Within GGA-PBEsol, the neutral hydrogen self-interstitial in F4H4O2RbV (C2/c) (24-atom supercell) is found to have a total spin moment ms of the cell of 5 Bohr magnetons and a highest spin magnetic moment among all atomic sites of 2.013 Bohr magnetons.

Within r²SCAN, a substitutional germanium impurity at the arsenic site in tetragonal AsCu3S4 (1 out of 4) is found to have an energy of substitution of -1.22 eV.

Ge3ScSi3Y (C2/m) was studied in HSE, where its DOS near EF (about ±0.4 eV) equals 0.298 states/eV per atom and its mixing enthalpy with respect to C2/m Y2Si3Ge3 and C2/m Sc2Si3Ge3 equals 16.92 meV per atom.

A two-dimensional crystal of 2H-vanadium diselenide (P6_3/mmc) (layer number N = 1) was studied in HSE03, where its highest spin magnetic moment among all atomic sites equals 1.351 Bohr magnetons.

Within PET-OMAD-S (machine-learned potential), ordered NaLuSe0.25S1.75 (R3m) is found to have a transverse wave speed cT in a polycrystalline solid of 2.366 km/s and a Debye temperature from elastic constants of 281.2 K.

Within r2SCAN-L, AlNi4 (C2/m) is found to have a DOS near EF (about ±0.4 eV) of 1.308 states/eV per atom.

Within BEEF-vdW, a substitutional zinc impurity at the palladium site in HfPd (Cmcm) (1 out of 12) (remark: doubtful: it includes the strain energy of another functional's geometry) is found to have an energy of substitution of 1.19 eV.

Within r²SCAN, a substitutional antimony impurity at the magnesium site in CuMgS4Sn (Imma) (1 out of 4) is found to have an energy of substitution of 0.96 eV.